DFT results

Co diffusion along the (11-24)[1-100] symmetric tilt grain boundary in hcp Ru by RPBE (remark: the same calculation in r2SCAN missed its lab check) -> energy difference between substitutional Co and the most stable state of Co there 0.00 eV, excess energy of the Co_Ru–V_Ru defect complex over the most favorable Co state there 1.30 eV, energy penalty for Co as an interstitial or interstitialcy relative to its most stable state there 0.26 eV